Calculated properties

Q: What does r2SCAN with semicore states give for an O atom (bonded to 1 Ga and 2 Zn at 1.83 to 2.00 Å) in amorphous Ga-Zn oxide (Ga:Zn = 1:5) (defect-free, quenched sample 7) (remark: such values missed their lab check; a learned potential made the glass)?
A: The quadrupole coupling C_Q of ¹⁷O is -1.86 MHz.

Task: estimate the optB88-vdW on rev-vdW-DF2 geometries result for an ordered monolayer of the carboxylic acid C3H6O2 (R-COOH → RCOO* + ½ H2, R = ethyl) on bare Au(111) (remark: not checked against measurements; without the herringbone reconstruction; a small difference, which magnifies errors).
Answer: reaction energy per added molecule (on going from 3.92 to 4.58 per nm², negative if favourable) -0.6 eV and reaction energy per added molecule (on going from 4.58 to 5.49 per nm², negative if favourable) 0.0 eV

Q: What does r²SCAN give for an O atom (bonded to 2 Ga and 1 Zn; to 3 Ga and 1 Zn without the defect; 2.82 Å from the defect) at an O vacancy (charge 0; the missing O was bonded to 1 In and 2 Ga; nearest metals Ga at 1.5 Å, Ga at 1.6 Å, In at 2.3 Å, Zn at 2.9 Å and Zn at 2.9 Å) in amorphous In-Ga-Zn oxide (In:Ga:Zn = 1:2:1) (remark: such values missed their lab check; a learned potential made the glass)?
A: The quadrupole coupling C_Q of ¹⁷O is 3.84 MHz and the field-gradient asymmetry η is 0.65.

Task: estimate the CCSD(T)//ωB97X-D3(BJ) result for the gas-phase protolysis Si(CH3)4 + CH3CH2OH → Si(CH3)3(OCH2CH3) + CH4 (remark: the same calculation in ωB97M-V missed its lab check on activation energies).
Answer: activation enthalpy at 298 K (from separated reactants, singlet path) 188.5 kJ/mol